DFT results

Formula  System  Functional  Remark  Result
am-InGaZnO₄  O atom (of a hydroxyl; neighbours Zn at 1.96 Å (which has 5 O), Zn at 2.10 Å (4 O), In at 2.25 Å (5 O); H at 0.978 Å; 0.98 Å from the defect) at interstitial H (charge -1; as a hydroxyl; nearest metals Zn at 2.4 Å, In at 2.6 Å, In at 2.6 Å, Zn at 2.8 Å and In at 3.2 Å)  HSE06 on r2SCAN geometries  such values missed their lab check; a learned potential made the glass; it may ionize in a larger cell; metals trap two of the electrons, and in HSE06 such forms are almost never as stable as charge +1; includes a lasting rearrangement of the glass  ¹⁷O QCC (C_Q) -5.46 MHz; asymmetry parameter of the nuclear quadrupole interaction 0.33
a-InGaZnO (In:Ga:Zn = 3:1:1)  O atom (bonded to 3 In and 1 Zn; 3.96 Å from the defect) at an O vacancy holding one H (charge +1; as H on metal; the missing O was bonded to 1 In and 3 Zn; nearest metals Zn at 2.0 Å, Zn at 2.1 Å, Zn at 2.4 Å, In at 2.5 Å and In at 3.0 Å)  LAK on r2SCAN geometries  such values missed their lab check; a learned potential made the glass  ¹⁷O QCC (C_Q) -2.12 MHz